First-principles data

## monoclinic Mo3 S4 Ta1 Te4 in Pm, Bi substituting for Te (site 3 of 4), 1 out of 8
r²SCAN results
remark: doubtful: it includes the strain energy of another functional's geometry
substitution energy E_sub: 1.2 eV

## orthorhombic Pb3 S1 Se1 Te1 in Imm2
r²SCAN results
lattice parameter a: 4.393 angstrom
b: 6.271 angstrom
lattice parameter c: 13.21 angstrom

## rhombohedral Hg1 O3 Pb1 in R-3, (11-20) surface plane, slab thickness = 5.8 Å
MS1 results
remark: doubtful: it includes the strain energy of another functional's geometry
E_surf: 0.4 J/m2

## monoclinic Ag2 Au1 F6 Ga1 in C2/m, neutral Ag interstitial, 30 atoms per supercell
GGA-PBEsol results
displacement d_max of the most displaced host atom: 0.667 angstrom

## RhCu2Al3 in P4/mmm, Pb substituting for Al (next to 6 Al, 4 Cu and 4 Rh), 1 in 12
vdW-DF-cx results
remark: doubtful: it includes the strain energy of another functional's geometry
substitution energy E_sub: 2.9 eV

## monoclinic Ac1 As2 Li3 in C2/m
HSE results
modulus of rigidity (Hill average): 39.12 GPa
Young's modulus (Voigt–Reuss–Hill average): 93.57 GPa
Poisson's ratio ν_H in the Hill approximation: 0.196
polycrystalline longitudinal sound velocity: 4.372 km s⁻¹
v_t (polycrystal): 2.688 km s⁻¹
Debye characteristic temperature from elastic data: 323.6 K

## orthorhombic P6 Pd5 Pt1 Sr4 in Immm
HISS results
density of electronic states g(E) within roughly 0.4 eV on either side of the Fermi level: 0.218 states/eV per atom

## tetragonal Cl5 F1 Rb2 Re1 in I4mm, neutral Rb-site vacancy, 36 atoms per supercell
r²SCAN results
net spin magnetization integrated over the cell: 11 Bohr magnetons
highest spin magnetic moment among all atomic sites: 1.485 Bohr magnetons

## triclinic At7 Cd4 Cl1 in P1
PET-MAD-S 1.6 (machine-learned potential) results
formation enthalpy: -0.8 eV/atom

## rhombohedral Cu3 Na2 P2 Rb1 in R-3m
r²SCAN results
lattice parameter a: 5.317 angstrom
lattice parameter c: 19.88 angstrom

## trigonal Hf1 Se3 Ta1 Te1 in P3m1, neutral Se-site vacancy (site 3 of 3), 24-atom cell, chemical potentials of the pure elements
PET-MAD-S 1.6 (machine-learned potential) results
remark: doubtful: it includes the strain energy of another functional's geometry
formation energy E_f: 3.5 eV

## orthorhombic Pd3 Sr2 in Cmce
r2SCAN+D3(BJ)-ATM results
formation enthalpy: -0.6 eV/atom

## orthorhombic Si2 Ta1 Zr3 in Fmm2, (110) surface plane, slab thickness = 9.0 Å
rMS-RPBEl results
remark: doubtful: it includes the strain energy of another functional's geometry
E_surf: 2.2 J/m2

## trigonal P2 Pd2 Zr1 in P-3m1, neutral P-on-Pd antisite, 30 atoms per supercell
HSE results
density of electronic states g(E) within roughly 0.4 eV on either side of the Fermi level: 0.399 states/eV per atom

## tetragonal As2 Cu4 Y1 in P42/mnm
GGA-PBEsol results
volume: 15 A^3/atom

## MgGa2Te4 in I-4, Sb substituting for Te, 1 in 20
HSE results
calculated largest E_g near the Fermi energy: 1.550 eV
calculated energy gap between occupied and unoccupied states: 0.000 eV

## monoclinic Ag8 In3 Sr3 in C2/m, neutral In-on-Ag antisite (6-fold site), 28-atom cell, chemical potentials of the pure elements
DFT-LDA results
remark: doubtful: it includes the strain energy of another functional's geometry
formation energy E_f: -0.6 eV

## trigonal B1 Fe6 Si2 in P31m
r²SCAN results
density of electronic states g(E) within roughly 0.4 eV on either side of the Fermi level: 0.421 states/eV per atom
spin polarization around the Fermi energy: -54.01 %
highest spin magnetic moment among all atomic sites: 2.486 Bohr magnetons

## Au2CuSn3 in P6322
GGA-PBEsol results
formation enthalpy: -0.2 eV/atom

## rhombohedral Li1 O6 Sc2 Ta1 in R3, neutral Sc-site vacancy (site 2 of 2), 70 atoms per supercell
r2SCAN+D3(BJ)-ATM results
net spin magnetization integrated over the cell: 1 Bohr magnetons
highest spin magnetic moment among all atomic sites: 0.763 Bohr magnetons

## In3Al2P2As3 in Imm2, (100) surface, 6.2 Å film
HISS results
calculated E_g (direct): 1.542 eV

## triclinic Pb3 S1 Se2 in P-1, neutral Pb-site vacancy (site 3 of 4), 24 atoms per supercell
HSE results
calculated largest E_g near the Fermi energy: 0.923 eV
calculated energy gap between occupied and unoccupied states: 0.000 eV

## tetragonal Fe1 Ni1 Pt2 in I-4m2
DFT-LDA results
density of electronic states g(E) within roughly 0.2 eV on either side of the Fermi level: 1.205 states/eV per atom
Fermi-surface average of v_F: 2.240 10⁵ m/s
spin polarization around the Fermi energy: -39.78 %
highest spin magnetic moment among all atomic sites: 2.904 Bohr magnetons

## rhombohedral Co1 Ge4 Pd1 in R-3m, Ru substituting for Co, 1 out of 4
r2SCAN+rVV10 results
substitution energy E_sub: 0.0 eV

## Ru2Ir in P-3m1, (10-10) surface, 7.0 Å film
r²SCAN results
density of electronic states g(E) within roughly 0.2 eV on either side of the Fermi level: 1.208 states/eV per atom

## tetragonal As4 Ca2 Cu3 Ni1 in P-4m2, neutral As-site vacancy (site 3 of 3), 30 atoms per supercell
HSE results
density of electronic states g(E) within roughly 0.4 eV on either side of the Fermi level: 0.323 states/eV per atom

## trigonal Se6 Ti1 Zr2 in P-3m1, neutral H interstitial defect, 36-atom cell, chemical potentials of the pure elements
PET-OMat-S+D3(BJ) (machine-learned potential) results
formation energy E_f: 1.8 eV

## orthorhombic Al1 In2 N2 P1 in Imm2
HSE results
calculated E_gap: 0.8 eV

## tetragonal ordered Hf1.5Ti0.5Pd in P4mm
r²SCAN results
formation enthalpy: -0.5 eV/atom

## cubic Al1 Cu1 Ir1 Zr1 in F-43m, (110) surface plane, slab thickness = 6.6 Å
GGA-PBEsol results
work function φ: 4.0 eV

## CaGeO3 perovskite in Pnma, Er substituting for Ca, 1 in 8
PBEsol+SOC results
remark: doubtful
net spin magnetization integrated over the cell: 2.563 Bohr magnetons
highest spin magnetic moment among all atomic sites: 2.475 Bohr magnetons
largest single-atom μ_orb (magnitude): 3.119 Bohr magnetons

## orthorhombic Cu2 La2 O5 in Pbam, (100) surface plane, slab thickness = 5.4 Å
r2SCAN+SOC results
work function φ: 3.6 eV